According to DFT (r2SCAN), Cu1 Ga4 Y5 [P4/mmm, tetragonal] has a 4p orbital population per Ga atom (occupied states) of 2.2 and a barycentre of the filled part of the Ga 4p band referenced to the Fermi energy of -2.13 eV.
According to DFT (r2SCAN), Rh12 Si7 Y2 [P-3, trigonal] has a 4d orbital population per Y atom (occupied states) of 2.0, a barycentre of the filled part of the Y 4d band referenced to the Fermi energy of -2.87 eV, a 4d orbital population per Rh atom (occupied states) of 8.4, a barycentre of the filled part of the Rh 4d band referenced to the Fermi energy of -2.94 eV, a 3p orbital population per Si atom (occupied states) of 2.7 and a barycentre of the filled part of the Si 3p band referenced to the Fermi energy of -4.16 eV.
According to DFT (r2SCAN), CaMnOS [Cmc21] has a 3d orbital population per Mn atom (occupied states) of 5.3, an occupied Mn 3d band center relative to the valence band maximum of -1.95 eV, a 2p orbital population per O atom (occupied states) of 5.3, an occupied O 2p band center relative to the valence band maximum of -3.54 eV, a 3p orbital population per S atom (occupied states) of 5.3 and an occupied S 3p band center relative to the valence band maximum of -2.74 eV.
According to DFT (r2SCAN), Ge2 Rh5 Y2 Zn1 [P4/mbm, tetragonal] has a 4s orbital population per Ge atom (occupied states) of 1.3, a barycentre of the filled part of the Ge 4s band referenced to the Fermi energy of -10.10 eV, a 4p orbital population per Ge atom (occupied states) of 2.8 and a barycentre of the filled part of the Ge 4p band referenced to the Fermi energy of -4.33 eV.
According to DFT (r2SCAN), In1 Ni1 Sr1 [C2/m, monoclinic] has a 3d orbital population per Ni atom (occupied states) of 9.0, a barycentre of the filled part of the Ni 3d band referenced to the Fermi energy of -1.53 eV, a 5s orbital population per In atom (occupied states) of 1.5, a barycentre of the filled part of the In 5s band referenced to the Fermi energy of -5.49 eV, a 5p orbital population per In atom (occupied states) of 2.7 and a barycentre of the filled part of the In 5p band referenced to the Fermi energy of -1.89 eV.
At the DFT (r2SCAN) level, Ca5YS6 [C2/m] shows a 4d orbital population per Y atom (occupied states) of 2.0, a 3p orbital population per S atom (occupied states) of 5.3 and a barycentre of the filled part of the S 3p band referenced to the Fermi energy of -4.76 eV.
At the DFT (r2SCAN) level, Ba3 Mg2 Sr1 [P4/mmm, tetragonal] shows a 5p orbital population per Ba atom (occupied states) of 6.0 and a barycentre of the filled part of the Ba 5p band referenced to the Fermi energy of -14.38 eV.
According to r2SCAN+rVV10, Bi3 La2 Sn3 [Pmmm, orthorhombic] has a 5p orbital population per Sn atom (occupied states) of 2.4, a barycentre of the filled part of the Sn 5p band referenced to the Fermi energy of -2.61 eV, a 6s orbital population per Bi atom (occupied states) of 1.8, a barycentre of the filled part of the Bi 6s band referenced to the Fermi energy of -10.98 eV, a 6p orbital population per Bi atom (occupied states) of 3.1 and a barycentre of the filled part of the Bi 6p band referenced to the Fermi energy of -2.76 eV.
According to r2SCAN+rVV10, Fr2 Se4 U1 [I4/mmm, tetragonal] has a 6d orbital population per U atom (occupied states) of 3.0, a 5f orbital population per U atom (occupied states) of 2.8, an occupied U 5f band center relative to the valence band maximum of -1.30 eV, a 4p orbital population per Se atom (occupied states) of 4.5 and an occupied Se 4p band center relative to the valence band maximum of -1.73 eV.
According to r2SCAN+rVV10, C18H14F4I2N4 [C2/m] has a 5p orbital population per I atom (occupied states) of 4.8, an occupied I 5p band center relative to the valence band maximum of -1.89 eV, a 2p orbital population per F atom (occupied states) of 5.2 and an occupied F 2p band center relative to the valence band maximum of -6.84 eV.
At the r2SCAN+rVV10 level, Te2 Y1 [C2/m, monoclinic] shows a 4d orbital population per Y atom (occupied states) of 2.0, a 5s orbital population per Te atom (occupied states) of 1.8, a barycentre of the filled part of the Te 5s band referenced to the Fermi energy of -11.14 eV, a 5p orbital population per Te atom (occupied states) of 4.4 and a barycentre of the filled part of the Te 5p band referenced to the Fermi energy of -2.74 eV.
At the DFT (r2SCAN) level, Ag1 O3 Ru1 [R-3c, rhombohedral] shows a 4d orbital population per Ag atom (occupied states) of 9.8, an occupied Ag 4d band center relative to the valence band maximum of -2.35 eV, a 4d orbital population per Ru atom (occupied states) of 5.6, an occupied Ru 4d band center relative to the valence band maximum of -4.43 eV, a 2p orbital population per O atom (occupied states) of 4.8 and an occupied O 2p band center relative to the valence band maximum of -4.13 eV.
At the r2SCAN+rVV10 level, Ac3 Bi2 Te1 [Immm, orthorhombic] shows a 6d orbital population per Ac atom (occupied states) of 2.0, a 5f orbital population per Ac atom (occupied states) of 0.3, a barycentre of the filled part of the Ac 5f band referenced to the Fermi energy of -3.08 eV, a 6s orbital population per Bi atom (occupied states) of 1.5, a barycentre of the filled part of the Bi 6s band referenced to the Fermi energy of -10.90 eV and a 6p orbital population per Bi atom (occupied states) of 3.7.
According to DFT (r2SCAN), Cu1 In1 [P6/mmm, hexagonal] has a 3d orbital population per Cu atom (occupied states) of 9.7, a barycentre of the filled part of the Cu 3d band referenced to the Fermi energy of -3.56 eV, a 5s orbital population per In atom (occupied states) of 1.3, a barycentre of the filled part of the In 5s band referenced to the Fermi energy of -5.77 eV, a 5p orbital population per In atom (occupied states) of 2.3 and a barycentre of the filled part of the In 5p band referenced to the Fermi energy of -3.44 eV.
At the DFT (r2SCAN) level, Na3MnRh3S8 [R-3m] shows a 3d orbital population per Mn atom (occupied states) of 5.2, an occupied Mn 3d band center relative to the valence band maximum of -3.37 eV, a 4d orbital population per Rh atom (occupied states) of 7.8, an occupied Rh 4d band center relative to the valence band maximum of -2.41 eV, a 3p orbital population per S atom (occupied states) of 4.6 and an occupied S 3p band center relative to the valence band maximum of -3.18 eV.
According to r2SCAN+U, Co3 Mg2 O8 [P-1, triclinic] has a 3d orbital population per Co atom (occupied states) of 6.9, an occupied Co 3d band center relative to the valence band maximum of -3.26 eV, a 2p orbital population per O atom (occupied states) of 5.0 and an occupied O 2p band center relative to the valence band maximum of -2.85 eV.
According to DFT (r2SCAN), C1 Co1 Tb1 [P4<sub>2</sub>/mmc, tetragonal] has a 5d orbital population per Tb atom (occupied states) of 2.1, a 3d orbital population per Co atom (occupied states) of 7.6, a barycentre of the filled part of the Co 3d band referenced to the Fermi energy of -2.54 eV, a 2p orbital population per C atom (occupied states) of 3.4 and a barycentre of the filled part of the C 2p band referenced to the Fermi energy of -3.31 eV.
According to DFT (r2SCAN), Cu2 In1 Sn1 [Pmm2, orthorhombic] has a 5s orbital population per Sn atom (occupied states) of 1.6, a barycentre of the filled part of the Sn 5s band referenced to the Fermi energy of -7.44 eV, a 5p orbital population per Sn atom (occupied states) of 2.8 and a barycentre of the filled part of the Sn 5p band referenced to the Fermi energy of -3.43 eV.
At the DFT (r2SCAN) level, Ag3 Ca3 Zn2 [Cmcm, orthorhombic] shows a 4d orbital population per Ag atom (occupied states) of 9.9, a barycentre of the filled part of the Ag 4d band referenced to the Fermi energy of -5.13 eV, a 3d orbital population per Zn atom (occupied states) of 10 and a barycentre of the filled part of the Zn 3d band referenced to the Fermi energy of -7.49 eV.
At the DFT (r2SCAN) level, MoMnB2 [Amm2] shows a 4d orbital population per Mo atom (occupied states) of 5.2, a barycentre of the filled part of the Mo 4d band referenced to the Fermi energy of -3.55 eV, a 3d orbital population per Mn atom (occupied states) of 5.7, a barycentre of the filled part of the Mn 3d band referenced to the Fermi energy of -2.80 eV, a 2p orbital population per B atom (occupied states) of 2.6 and a barycentre of the filled part of the B 2p band referenced to the Fermi energy of -5.10 eV.
At the DFT (r2SCAN) level, Cu1 In1 Tm1 [P-62m, hexagonal] shows a 5p orbital population per In atom (occupied states) of 2.5 and a barycentre of the filled part of the In 5p band referenced to the Fermi energy of -2.64 eV.
According to DFT (r2SCAN), Mo1 O12 Tl6 [R-3, rhombohedral] has a 6s orbital population per Tl atom (occupied states) of 0.8, an occupied Tl 6s band center relative to the valence band maximum of -5.12 eV, a 6p orbital population per Tl atom (occupied states) of 0.7, an occupied Tl 6p band center relative to the valence band maximum of -2.85 eV, a 4d orbital population per Mo atom (occupied states) of 3.3 and an occupied Mo 4d band center relative to the valence band maximum of -3.81 eV.
At the DFT (r2SCAN) level, Li8 Nb1 O6 [P-1, triclinic] shows a 4d orbital population per Nb atom (occupied states) of 2.9, an occupied Nb 4d band center relative to the valence band maximum of -5.31 eV, a 2p orbital population per O atom (occupied states) of 5.3 and an occupied O 2p band center relative to the valence band maximum of -5.32 eV.
According to r2SCAN+rVV10, C<sub>10</sub>H<sub>10</sub>Br<sub>2</sub>Cl<sub>4</sub>N<sub>2</sub>O<sub>2</sub>U [C2/m, monoclinic] has a 4p orbital population per Br atom (occupied states) of 4.9, an occupied Br 4p band center relative to the valence band maximum of -1.53 eV, a 3p orbital population per Cl atom (occupied states) of 5.5 and an occupied Cl 3p band center relative to the valence band maximum of -0.86 eV.
According to r2SCAN+rVV10, S1 Se3 Sn1 Zr1 [Pmn2<sub>1</sub>, orthorhombic] has a 4d orbital population per Zr atom (occupied states) of 2.5, a 5s orbital population per Sn atom (occupied states) of 1.2, an occupied Sn 5s band center relative to the valence band maximum of -7.72 eV, a 5p orbital population per Sn atom (occupied states) of 2.0, a 4p orbital population per Se atom (occupied states) of 4.5 and an occupied Se 4p band center relative to the valence band maximum of -2.10 eV.
At the DFT (r2SCAN) level, Ca2 Cu1 Pt2 [C2/c, monoclinic] shows a 5d orbital population per Pt atom (occupied states) of 9.4, a barycentre of the filled part of the Pt 5d band referenced to the Fermi energy of -3.06 eV, a 3d orbital population per Cu atom (occupied states) of 9.8 and a barycentre of the filled part of the Cu 3d band referenced to the Fermi energy of -2.59 eV.
At the DFT (r2SCAN) level, Sc3Pd4 [R-3] shows a 3d orbital population per Sc atom (occupied states) of 1.7, a barycentre of the filled part of the Sc 3d band referenced to the Fermi energy of -2.58 eV, a 4d orbital population per Pd atom (occupied states) of 9.3 and a barycentre of the filled part of the Pd 4d band referenced to the Fermi energy of -3.58 eV.
According to DFT (r2SCAN), Ga2 N2 Nb3 Ti1 [P3m1, trigonal] has a 4p orbital population per Ga atom (occupied states) of 2.1, a barycentre of the filled part of the Ga 4p band referenced to the Fermi energy of -3.38 eV, a 2p orbital population per N atom (occupied states) of 4.0 and a barycentre of the filled part of the N 2p band referenced to the Fermi energy of -6.11 eV.
According to DFT (r2SCAN), Co2 Ti3 W1 [P4/mmm, tetragonal] has a 3d orbital population per Ti atom (occupied states) of 2.9, a barycentre of the filled part of the Ti 3d band referenced to the Fermi energy of -2.01 eV, a 5d orbital population per W atom (occupied states) of 5.2, a barycentre of the filled part of the W 5d band referenced to the Fermi energy of -2.01 eV, a 3d orbital population per Co atom (occupied states) of 7.8 and a barycentre of the filled part of the Co 3d band referenced to the Fermi energy of -2.42 eV.
At the DFT (r2SCAN) level, Au1 In2 Sc1 [P4/mmm, tetragonal] shows a 5p orbital population per In atom (occupied states) of 2.3 and a barycentre of the filled part of the In 5p band referenced to the Fermi energy of -3.34 eV.
According to DFT (r2SCAN), K1 S2 Ti1 [R3m, rhombohedral] has a 3p orbital population per K atom (occupied states) of 6.0, a barycentre of the filled part of the K 3p band referenced to the Fermi energy of -15.39 eV, a 3d orbital population per Ti atom (occupied states) of 2.6, a barycentre of the filled part of the Ti 3d band referenced to the Fermi energy of -2.93 eV, a 3p orbital population per S atom (occupied states) of 4.9 and a barycentre of the filled part of the S 3p band referenced to the Fermi energy of -3.89 eV.
According to r2SCAN+U, In1 O6 Pu1 Rh1 [P-31c, trigonal] has a 5s orbital population per In atom (occupied states) of 0.6, an occupied In 5s band center relative to the valence band maximum of -6.19 eV, a 5p orbital population per In atom (occupied states) of 0.7, an occupied In 5p band center relative to the valence band maximum of -4.68 eV, a 4d orbital population per Rh atom (occupied states) of 7.1 and an occupied Rh 4d band center relative to the valence band maximum of -2.91 eV.